compound; case; method; remark; Fermi-surface band velocity as a fraction of the undoped band's, corrected for folding by the dopant superlattice; retained spectral weight (unfolded band, Fermi surface) [%]; contribution of niobium orbitals to the band on the Fermi surface (FS) [%]; replaced-atom character of the undoped band at the Fermi surface [%]
2H-MoSe2 (P63/mmc) with Nb on 12.5% of the Mo sites (2.0×10²¹ cm⁻³); bulk layered crystal, periodic array of neutral dopants, at the undoped r2SCAN+rVV10 lattice, no spin-orbit coupling; LAK on r²SCAN+rVV10 geometries; not checked against measurements; 0.96; 88; 7.4; 9.4